DFT results

1. W<sub>3</sub>Cu<sub>2</sub>Al<sub>4</sub> intermetallic (C2/m, #12): SG4 electronic density of states near the Fermi level (within about 0.4 eV) 0.611 states/eV per atom
2. Ca<sub>2</sub>Mg<sub>3</sub>Ir intermetallic (P6<sub>3</sub>/mmc, #194), substitutional sodium impurity at the calcium site, 1 in every 12 substituted: DFT (PBEsol) electronic density of states near the Fermi level (within about 0.4 eV) 0.565 states/eV per atom
3. L10 AuCu (P4/mmm, #123), substitutional silver impurity at the gold site, Ag doping level: 6.25%: OFR2 electronic density of states near the Fermi level (within about 0.4 eV) 0.280 states/eV per atom
4. Hf<sub>12</sub>Ta<sub>8</sub>Ga<sub>11</sub>Ge (hafnium tantalum gallium germanide) (Amm2, #38): r2SCAN meta-GGA electronic density of states near the Fermi level (within about 0.4 eV) 0.444 states/eV per atom